First-principles data

Within harmonic transition-state theory on rev-vdW-DF2, the reaction Rh(EtCp)(cod)* → Rh(cyclo[C(CHCH3)CHCHCHCH])(cod)* + H* on Rh(111) precovered with 7.6 O per nm² (1.57 nm² cell, cod: 1,5-cyclooctadiene) (remark: this method missed its lab check on clean surfaces' barriers; the layer has a lower arrangement that the search missed; the layer rearranges into a higher form than its reference, and a lower one may exist; the search may have missed a lower arrangement of the layer; any barrier to entering the layer is left out; may be too fast, as any rise to the separated fragments isn't counted) is found to have a log10 of the reaction probability per collision from the gas (300 °C, if the layer doesn't block it) of -0.2.
the reaction RuCp2* → Ru(cyclo[CCHCHCHCH])(Cp)* + H* on Ru(10-15) precovered with 8.9 NH per nm² (A = 1.69 nm²) was studied in harmonic transition-state theory on optB88-vdW//rev-vdW-DF2 (remark: the same calculation in rev-vdW-DF2 missed its lab check on clean surfaces' barriers; any barrier to entering the layer is left out; may be too fast, as any rise to the separated fragments isn't counted), where its log10 of the reaction probability per collision from the gas (300 °C, if the layer doesn't block it) equals -0.8.